Computed values

[TASK on r2SCAN geometries] P-4m2 phase of GaAlAs2 in which silicon substitutes for 6.25% of the arsenic atoms (1.4×10²¹ dopants per cm³), ordered alloy, periodically repeated neutral dopants, lattice constants fixed at the undoped r2SCAN values, no SOC (remark: the same calculation in HSE06 missed its lab check): optical effective mass along c (undoped host with as many holes in rigid bands) = 0.503 m_e, optical effective mass perpendicular to c (undoped host with as many holes in rigid bands) = 0.503 m_e
[LAK on r2SCAN geometries] InAlP2, P-4m2 phase, with 6.25% of P replaced by S (1.4 × 10^21 cm^-3), ordered alloy, periodically repeated neutral dopants, lattice constants fixed at the undoped r2SCAN values, no SOC (remark: the same calculation in HSE06 missed its lab check): optical effective mass along c (undoped host with as many electrons in rigid bands) = 0.409 m_e, optical effective mass perpendicular to c (undoped host with as many electrons in rigid bands) = 0.542 m_e
[HSE06 on r2SCAN+rVV10 geometries] Se-site-doped 2H-MoSe2 (P63/mmc) with an atomic ratio P/(Se + P) of 2.08% (6.7×10²⁰ cm⁻³), ordered uncharged dopants in a bulk layered crystal, r2SCAN+rVV10-optimized lattice of the undoped material, spin-orbit effects ignored (remark: this method missed its lab check): optical effective mass along c (undoped host with as many holes in rigid bands) = 1.23 m_e, optical effective mass perpendicular to c (undoped host with as many holes in rigid bands) = 0.806 m_e
[HSE06 on r2SCAN geometries] heavily doped InGaZnO4 (R3m) in which 3.1×10²¹ titanium atoms per cm³ replace 25% of the zinc atoms, host crystal with unmixed Ga and Zn layers at its undoped r2SCAN lattice constants, regularly spaced neutral dopants on sites with mirror symmetry only, without spin-orbit effects (remark: this method missed its lab check; another form is close in energy, and other methods may prefer it): optical effective mass along c (undoped host with as many electrons in rigid bands) = 1.05 m_e, optical effective mass perpendicular to c (undoped host with as many electrons in rigid bands) = 0.532 m_e